First-principles data

Formula	Functional	Minimum bond length from adsorbed-species zirconium to surface aluminum [angstrom]	Shortest Zr_ads–Zr_surf distance [angstrom]	Minimum bond length from adsorbed-species carbon to surface aluminum [angstrom]	Longest Zr–C bond in the adsorbed species [angstrom]	Maximum C–C bond distance in the adsorbate [angstrom]
Zr(cyclo[CCHCHCHCH]) adsorbed on Al-terminated D023-ZrAl3(110)	rev-vdW-DF2	2.75	3.79	2.00	2.55	1.45